Formula; Case; Functional; Remark; Log10 of the uptake rate on oxidised Cu over that on SiO2 (250 °C); Log10 of the uptake rate on oxidised Cu over that on SiO2 (350 °C)
Cu2O(100) model of Cu native oxide with 5.6 bridging OH nm⁻² compared with amorphous SiO2 with 4.1 OH nm⁻²; initial uptake of (2,4-dimethylpentadienyl)(ethylcyclopentadienyl)ruthenium with no inhibitor, precursor pressure of 10 Pa; transition-state theory on HSE06-D3(BJ)//r2SCAN+rVV10 (no better than guessing on published processes); "r2SCAN+rVV10 missed its lab check on sticking probabilities; first steps on ideal surfaces, not a film's selectivity; one patch of a glass that a learned potential made; the slab has a lower form; this approach missed its lab check on selectivity; uptake on SiO2 is rough; uptake on oxidised Cu may be too low"; -1.8; -2.6